Calculated properties

Calculations on an In atom (bonded to 5 O; 3.89 Å from the defect) at interstitial H (charge -1; as H on metal; nearest metals Ga at 1.6 Å, Ga at 2.5 Å, In at 2.7 Å, Ga at 3.2 Å and Ga at 3.8 Å) in amorphous InGaZnO4 of low density (5.24 g/cm³) with r²SCAN (remark: such values missed their lab check, which had only other elements; a learned potential made the glass; usually not the lowest form at this charge) yield a ¹¹⁵In quadrupole coupling C_Q (eQV_zz/h) of -138 MHz and an EFG asymmetry parameter η of 0.76.